At the r²SCAN+U level, Cs7Fe8Ge15O44(AsO4) in No. 1 shows a magnetic moment of 0.00 μB/atom.
According to r²SCAN+rVV10, Y3Cu3Sb4 in No. 220 has a magnetic moment of 0.00 μB/atom.
At the r²SCAN+rVV10 level, Ge15Si8 in No. 223 shows a magnetic moment of 0.00 μB/atom.
According to r²SCAN+rVV10, ReN2H in Pmn21 has a magnetic moment of 0.00 μB/atom.
According to r2SCAN, Mg2Cu3Ge in No. 194 has a magnetic moment of 0.00 μB/atom.
According to r2SCAN, ScHfPd2 in No. 225 has a magnetic moment of 0.00 μB/atom.
According to HSE06, Ba3Lu(AsO4)3 in No. 161 has a magnetic moment of 0.00 μB/atom.
According to r2SCAN, AgZn2IrO4 in No. 164 has a magnetic moment of 0.00 μB/atom.
At the r²SCAN+rVV10 level, AgBiO2 in No. 166 shows a magnetic moment of 0.00 μB/atom.
At the r2SCAN level, Lu3Mg2GaGe2O12 in No. 142 shows a magnetic moment of 0.00 μB/atom.
At the r2SCAN level, Zr2InSn3 in No. 5 shows a magnetic moment of 0.00 μB/atom.
At the r2SCAN level, MnPt4 in No. 87 shows a magnetic moment of 0.00 μB/atom.
According to r²SCAN+U, Ca4V2O9 in No. 11 has a magnetic moment of 0.00 μB/atom.
According to r2SCAN, BaAlSiO4F in No. 14 has a magnetic moment of 0.00 μB/atom.
At the r2SCAN level, TlZn2RhSe4 in R-3m shows a magnetic moment of 0.00 μB/atom.
At the r²SCAN+rVV10 level, Ag2MgSiO4 in No. 7 shows a magnetic moment of 0.00 μB/atom.
According to r²SCAN+rVV10, Cs2HgSnS4 in P-1 has a magnetic moment of 0.00 μB/atom.
At the r2SCAN level, disilicon dinitride oxide (Si2ON2) in No. 41 shows a magnetic moment of 0.00 μB/atom.
At the r2SCAN level, Hf3GeO8 in No. 121 shows a magnetic moment of 0.00 μB/atom.
According to r²SCAN+rVV10, KSrAuTe in No. 123 has a magnetic moment of 0.00 μB/atom.
According to r2SCAN, Ca2C3 in C2/m has a magnetic moment of 0.00 μB/atom.
At the r²SCAN+rVV10 level, SbB3N3Br3 in No. 31 shows a magnetic moment of 0.00 μB/atom.
According to r2SCAN, Hf5Ge3Si2O20 in No. 82 has a magnetic moment of 0.00 μB/atom.
At the r2SCAN level, ScZrAl19B42 in No. 6 shows a magnetic moment of 0.00 μB/atom.
According to r²SCAN+U, NiTi(PO4)2 in No. 14 (remark: the magnetic order is undecided) has a magnetic moment of 0.00 μB/atom.
According to r2SCAN, Ti2Ta2SiB6 in No. 187 has a magnetic moment of 0.00 μB/atom.
At the r²SCAN+rVV10 level, NaInGeSe4 in No. 62 shows a magnetic moment of 0.00 μB/atom.
According to r2SCAN, Mg2Pt3O8 in No. 166 has a magnetic moment of 0.00 μB/atom.
According to HSE06+D3, AgIn3P2Te2 in No. 115 has a magnetic moment of 0.00 μB/atom.
According to r²SCAN+U, Al2WO6 in No. 150 has a magnetic moment of 0.00 μB/atom.
According to r²SCAN+rVV10, Hf2(CN2)N2 in No. 164 has a magnetic moment of 0.00 μB/atom.
According to HSEsol, CrVO4-type InPO4 in Cmcm has a magnetic moment of 0.00 μB/atom.